Task: estimate the r2SCAN result for Hf2NiS4 [Cm].
Answer: vibrational free energy at 50 K 40 meV per atom, vibrational free energy at 100 K 37 meV per atom, vibrational free energy at 200 K 22 meV per atom, vibrational free energy at 298 K -3 meV per atom, vibrational free energy at 600 K -120 meV per atom and vibrational free energy at 1000 K -335 meV per atom

Task: estimate the HSE06+SOC result for holes in the valence band of MgSe2Zn [Pmc21].
Answer: absolute Seebeck coefficient S(T = 300 K) at doping level N = 1e+18 cm⁻³ 546 uV/K, absolute Seebeck coefficient S(T = 300 K) at doping level N = 1e+19 cm⁻³ 350 uV/K, absolute Seebeck coefficient S(T = 300 K) at doping level N = 1e+20 cm⁻³ 167 uV/K and absolute Seebeck coefficient S(T = 300 K) at doping level N = 1e+21 cm⁻³ 48 uV/K